DFT results

According to rev-vdW-DF2, the reaction MoH2(EtCp)2* + O* → MoH2(cyclo[C(CHCH3)CHCHCHCH])(EtCp)* + OH* on Mo(110) has a C-H distance in the transition state (breaking bond) of 1.52 Å, a H-O distance in the transition state (forming bond) of 1.17 Å, a magnitude of the transition state's imaginary frequency (rigid slab) of 1106 cm-1, a net Bader charge on the adsorbate in the transition state of -2.36 e and a zero-point correction to the forward barrier of -0.13 eV.